| Compound | Space group | Case | Method | Remark | Mean atomic volume [A^3/atom] |
|---|---|---|---|---|---|
| orthorhombic Ni2ZnCa2 | Immm | - | r2SCAN | - | 18.9 |
| tetragonal PtRuSc2 | P4/mmm | - | PBEsol | - | 16.5 |
| tetragonal Al3P2As | I-4m2 | +0.5% biaxial strain in the (110) plane | PBEsol | - | 21.4 |
| tetragonal Sr2AlNbO6 (strontium aluminum niobate) | I4/m | - | MS1 | doubtful | 11.9 |